First-principles data

compound  symmetry  case  functional  ionization potential [eV]
(010)-oriented triclinic C8H24F6N7NiP surface  P-1  top layer 2 H, then H and C3H, from the bulk band edges  HSE  5.34